Task: estimate the G0W0@r2SCAN result for HfSnO₄ (Cmmm, #65).
Answer: computed minimum direct gap minus fundamental gap from G0W0, excluding exciton binding 0.00 eV